Formula & Symmetry & Theory & Result \\
\hline
Mg4Zr4Ta2Mo6In2C9(0 0 1) & #12 & the study of adsorption in HSE06 (starting from r2SCAN's structures) & E_ads(C) from HSE06 4.45 eV; E_ads(O) from HSE06 -0.49 eV; carbon adsorption energy minus oxygen adsorption energy with the HSE06 hybrid functional 4.94 eV \\
CaLaAlGeO6 & #146 & DFT-HSE06 & calculated minimum direct band gap 5.84 eV; calculated energy gap including spin-orbit interaction 5.71 eV \\